Calculated properties

Q: What does PBEsol give for t-phase Hf0.25Zr0.75O2 (P42/nmc) with 12.5% La (cation-site basis) and 3.12% compensating O vacancies (O-site basis) (stress-free, Zr21Hf7La4O62 SQS supercell, one configuration) (remark: the same calculation in r2SCAN+rVV10 missed its lab check; the tetragonal cell is distorted, and is tetragonal only on average)?
A: The ⟨ε^S⟩, static relative permittivity is 36.2, the lowest eigenvalue of the clamped static dielectric tensor is 30.2, the intermediate principal value of the clamped static dielectric tensor is 34.2 and the highest principal static relative permittivity at constant strain is 44.2.